Compound, Symmetry, Method, Result
NiCu, #129, r2SCAN, average volume of nickel atoms by Bader partitioning 10.8 Å^3; average volume of copper atoms by Bader partitioning 11.1 Å^3
CuAl₂(P₂O₇)₂, #14, r2SCAN+U, average volume of copper atoms by Bader partitioning 12.7 Å^3; average volume of aluminum atoms by Bader partitioning 3.2 Å^3; average volume of phosphorus atoms by Bader partitioning 2.7 Å^3; average volume of oxygen atoms by Bader partitioning 15.3 Å^3
RhIrIn₂, #123, r2SCAN, average volume of rhodium atoms by Bader partitioning 17.8 Å^3; average volume of iridium atoms by Bader partitioning 20.2 Å^3; average volume of indium atoms by Bader partitioning 14.2 Å^3
gallium bismuthide, #129, r2SCAN+rVV10, average volume of gallium atoms by Bader partitioning 19.9 Å^3; average volume of bismuth atoms by Bader partitioning 32.2 Å^3
Sc₂InSb, #119, r2SCAN, average volume of scandium atoms by Bader partitioning 13.2 Å^3; average volume of indium atoms by Bader partitioning 30.4 Å^3; average volume of antimony atoms by Bader partitioning 34.2 Å^3
Cu₂Au₃Zn₄, #12, r2SCAN, average volume of copper atoms by Bader partitioning 12.2 Å^3; average volume of gold atoms by Bader partitioning 19.5 Å^3; average volume of zinc atoms by Bader partitioning 12.0 Å^3
C₆H₄Cl₂O₂, #14, r2SCAN+rVV10, average volume of carbon atoms by Bader partitioning 9.2 Å^3; average volume of hydrogen atoms by Bader partitioning 4.3 Å^3; average volume of oxygen atoms by Bader partitioning 16.1 Å^3; average volume of chlorine atoms by Bader partitioning 28.6 Å^3
CsTmS₂, #194, r2SCAN+rVV10, average volume of cesium atoms by Bader partitioning 34.0 Å^3; average volume of thulium atoms by Bader partitioning 14.6 Å^3; average volume of sulfur atoms by Bader partitioning 30.9 Å^3